DFT results

Q: What does HSE06 ΔSCF on r2SCAN+rVV10 geometries give for a surface Ti atom (bonded to 5 O, and to F of the adsorbate; 1.6 Å below the adsorbate-free surface's top heavy atom) beside intact adsorbed XeF2 on hydroxyl-covered anatase TiO2(001) with a terminal OH density of 4.7 × 10¹⁴ cm⁻² (θ = 0.78 nm⁻²) (remark: its lab check passed, but had no case like this; the real surface's full reconstruction is left out; at best metastable, as a reacted form is lower; less sure for a transition metal in a compound)?
A: The Ti 2p3/2 binding energy shift relative to the substrate peak is -0.14 eV.

Q: What does r2SCAN ΔSCF on r2SCAN+rVV10 geometries give for a surface Ti atom (bonded to 5 N, and to C of the adsorbate; 0.1 Å below the adsorbate-free surface's top heavy atom) beside the adsorbed product of the step W(CO)6 → W(CO)5* + CO* on bare (100) face of TiN (θ = 0.86 nm⁻²) (remark: its lab check passed, but had no case like this; the program warned about the relaxation's electronic state; the product may have lower forms)?
A: The Ti 2p3/2 binding energy shift relative to the substrate peak is -0.08 eV, the Ti 2p3/2 CLS in the initial-state approximation, relative to the substrate peak is -0.10 eV and the screening component of the substrate-referenced titanium 2p3/2 binding-energy shift is 0.02 eV.